Computed values

BAsO₃ in P2₁/c by hybrid DFT (HSE06) → calculated electronic band gap of a single layer 6.05 eV
SbSe₂ in C2/m by hybrid DFT (HSE06) → calculated electronic band gap of a single layer 1.70 eV